First-principles data

PET-OMAD-S (machine-learned potential) gives BSi2As (I-42d) an incompressibility of 106 GPa.
PET-OMat-S (machine-learned potential) predicts that YScC (P2/m) (+1.6% uniaxial strain along [010]) has a minimum optical phonon frequency ω_min at the Γ point (imaginary modes negative) of 123.7 1/cm.